ZrSiO4 [Cmmm] / DFT-PBEsol / formation energy from the elements -2.97 eV atom⁻¹ [experimental value: ZrSiO4 (zircon, I41/amd): formation enthalpy = -2033.4 kJ/mol]
Nb3Hf3GeSi2 [P-62m] / DFT-r2SCAN / formation energy from the elements -0.55 eV atom⁻¹
Si2CSn [Pmm2] / DFT-PBEsol / formation energy from the elements 0.73 eV atom⁻¹
MgMn2NbO6 [P1] / r²SCAN+rVV10 / formation energy from the elements -2.59 eV atom⁻¹
Sr2Pd4As3Sb [P-4m2] / PET-OMat-S (machine-learned potential) / formation energy from the elements -0.75 eV atom⁻¹
TiAgSi2 [P4/nmm] / OFR2 / formation energy from the elements -0.22 eV atom⁻¹
Rh5GaP [P4/mmm] / DFT-r2SCAN / formation energy from the elements -0.46 eV atom⁻¹
Al7N2P2Sb3 [R3m] / DFT-PBEsol / formation energy from the elements -0.19 eV atom⁻¹
LaVO4 [I4_1/a] / DFT-r2SCAN / formation energy from the elements -3.32 eV atom⁻¹
MnInGe [I4mm] / SCAN+rVV10 / formation energy from the elements 0.13 eV atom⁻¹
Mn2IrN [P-6m2] / RPA@PBEsol (remark: doubtful: it includes the strain energy of another functional's geometry) / formation energy from the elements -0.24 eV atom⁻¹
Cu2CaSiS3Se [Cm] / vdW-DF3-opt1 / formation energy from the elements -0.91 eV atom⁻¹